Q: What does HSE06 give for SnPtLaLi (space group No. 216)?
A: The computed direct band gap is 1.456 eV.

Task: estimate the HSE06 result for CdMgSSe (space group No. 156) (under 8 GPa).
Answer: computed direct band gap 2.712 eV

Q: What does HSE12s give for NaRbI$_{2}$O$_{6}$ (space group No. 6)?
A: The computed direct band gap is 4.247 eV and the reciprocal of the direction-averaged inverse hole effective mass is 0.611 m_0.

Measurements on unstrained Ga2O3 (β, C2/m) find a smallest direct gap of 4.9 eV (ARPES).
Q: What does evGW0@PBEsol give for Rh2O3(II)-type Ga$_{2}$O$_{3}$ (-2% [001] uniaxial strain)?
A: The computed direct band gap is 4.685 eV.